Co2Mo2Si3Ge (P4mm)
functional: r2SCAN+rVV10
electronic density of states near the Fermi level (within about 0.2 eV): 0.737 states/eV per atom

MnFeAu4Pd3 (P1)
functional: HSE06 hybrid DFT
total magnetic moment per atom: 0.94 μB/atom